Simulation summary

| formula | system | theory | remark | result |
|---|---|---|---|---|
| SiH4 adsorbed on silicon-terminated IrSi(011) (lattice axes b < a < c) with a precoverage of 5.1 F per nm² | 1.57 nm² cell | rev-vdW-DF2 | an adsorbed state may be short-lived; it may split as it lands | minimum bond length from adsorbed-species hydrogen to surface iridium 1.88 Å; maximum Si-H bond length within the adsorbate 1.57 Å |
| atomic H on Ir (111) pre-dosed with Me-amd at 2.5 nm⁻² | 1.61 nm² cell, Me-amd: N,N'-dimethylacetamidinate | rev-vdW-DF2 | - | minimum bond length from adsorbed-species hydrogen to surface iridium 1.60 Å |